Calculated properties

r2SCAN+D3(BJ) gives triclinic C6H6N2O2Te in P-1, triclinic (at 1.5 GPa) a wavenumber of the lowest-lying optical phonon at the Brillouin zone centre (negative if imaginary) of 39.72 cm-1.
hybrid DFT (HSE06) gives rhombohedral Sr4PdAg3 in R-3m, rhombohedral a calculated energy gap of 0.00 eV.